Simulation summary

| formula | space group | theory | result |
|---|---|---|---|
| Mg2Ag5Zn5 | C2/m | r2SCAN+rVV10 | volumetric mass density 8.01 g/cc; decomposition energy ΔEd (compound minus competing phases) 30 meV atom⁻¹; E_coh per atom 2.40 eV per atom; D(EF) 0.23 per eV per atom |
| BiIn11W12O48 | Cmmm | r2SCAN+U | volumetric mass density 8.37 g/cc; decomposition energy ΔEd (compound minus competing phases) 16 meV atom⁻¹ |
| K2(NO2)(NO3) | P-1 | r2SCAN | volumetric mass density 2.01 g/cc; decomposition energy ΔEd (compound minus competing phases) 21 meV atom⁻¹; E_coh per atom 3.82 eV per atom |
| Zr8O2N3 | C2/m | r2SCAN | volumetric mass density 6.92 g/cc; decomposition energy ΔEd (compound minus competing phases) 49 meV atom⁻¹; E_coh per atom 6.84 eV per atom; D(EF) 0.47 per eV per atom |
| BaZnBiAs | I4/mmm | r2SCAN+rVV10 | volumetric mass density 7.19 g/cc; decomposition energy ΔEd (compound minus competing phases) 41 meV atom⁻¹; E_coh per atom 3.17 eV per atom; D(EF) 0.12 per eV per atom |
| LiTa2N3 | P6_3/mcm | r2SCAN | volumetric mass density 11.29 g/cc; decomposition energy ΔEd (compound minus competing phases) -2 meV atom⁻¹; E_coh per atom 6.66 eV per atom; D(EF) 0.17 per eV per atom |
| PdAl7Ru8O32 | P-1 | r2SCAN | volumetric mass density 5.65 g/cc; decomposition energy ΔEd (compound minus competing phases) 12 meV atom⁻¹; E_coh per atom 5.39 eV per atom |
| KSnO2 | P-1 | r2SCAN+rVV10 | volumetric mass density 4.64 g/cc; decomposition energy ΔEd (compound minus competing phases) 28 meV atom⁻¹; E_coh per atom 4.29 eV per atom |
| TbCuZn2 | Cmcm | r2SCAN | volumetric mass density 8.51 g/cc; decomposition energy ΔEd (compound minus competing phases) 17 meV atom⁻¹; D(EF) 0.47 per eV per atom |
| Hg5Se | C2/m | r2SCAN+rVV10 | volumetric mass density 11.94 g/cc; E_coh per atom 1.11 eV per atom; D(EF) 0.28 per eV per atom |
| Ir8As23Se | Pm | r2SCAN | volumetric mass density 8.93 g/cc; decomposition energy ΔEd (compound minus competing phases) 28 meV atom⁻¹; E_coh per atom 4.39 eV per atom |
| LaSnBi | Cmcm | r2SCAN+rVV10 | volumetric mass density 8.55 g/cc; E_coh per atom 4.21 eV per atom; D(EF) 0.405 per eV per atom |